First-principles data

compound & symmetry & functional & total-energy difference between valence configurations (trivalent minus divalent) [eV per ion] & volumetric shrinkage −ΔV/V on valence change from 2+ to 3+ [%] \\
\hline
LiEuN & P4_2/mmc, no. 131 & r2SCAN+U & 0.32 & 8.1 \\